[r²SCAN] theta-Al2O3, indium hopping between interstitial positions, path: the lowest for long-range travel along one line, charge +1 (remark: a rival form or path lies close; not checked against measurements): migration barrier at a hydrostatic volumetric strain of -1.5% = 0.890 eV, migration barrier at a hydrostatic volumetric strain of +1.5% = 1.104 eV, Em at -2% biaxial (001) in-plane strain = 0.955 eV, Em at +2% biaxial (001) in-plane strain = 0.975 eV, migration energy at -1% strain under uniaxial stress along [100] = 0.977 eV, migration energy at +1% strain under uniaxial stress along [100] = 1.019 eV
[transition-state theory with Eckart tunneling on ωB97M-V//ωB97X-D3(BJ)] the gas-phase protolysis PtF6 + CH3OH → Pt(CH3O)F5 + HF (remark: this method missed its lab check on rates; in ωB97M-V at 300 °C it's limited by collisions, so only an upper bound; overstated, as the saddle lies below the reactants; strong spin-orbit coupling is left out): log10 k at 100 °C (high-pressure limit, k in cm³ molecule⁻¹ s⁻¹) = -9.4, log10 k at 200 °C (high-pressure limit, k in cm³ molecule⁻¹ s⁻¹) = -9.3, log10 k at 300 °C (high-pressure limit, k in cm³ molecule⁻¹ s⁻¹) = -9.3, log10 k at 400 °C (high-pressure limit, k in cm³ molecule⁻¹ s⁻¹) = -9.3